We ran PBEsol+D3(BJ)-ATM on TiNbC (P3m1, #156) (3 + 3 superlattice) and found that its calculated E_gap is 0.00 eV.
We ran WC on CdHgS2 (P4/mmm) (1 + 1 superlattice) and found that its calculated E_gap is 0.00 eV.
When Zn₂Cd₂S₂SeTe (C2, #5) (1 + 1 superlattice) is calculated with hybrid DFT (HSE06), the calculated E_gap is 2.00 eV.
When TaPtSe₄ (P3̄m1, #164) (1 + 1 superlattice) is calculated with HSE06+D3(BJ), the calculated E_gap is 0.00 eV.
We ran hybrid DFT (HSE06) on MgPtAl (P63/mmc) and found that its calculated E_gap is 0.00 eV.
When YSi₃ (Cmcm, #63) is calculated with HISS, the calculated E_gap is 0.00 eV.
When Sr₂CaIn₂Sb₄ (C2/m, #12) is calculated with DFT-PBEsol, the calculated E_gap is 0.00 eV.
When La₂VWN₄ (Pmma, #51) (2 + 2 superlattice) is calculated with hybrid DFT (HSE06), the calculated E_gap is 0.00 eV.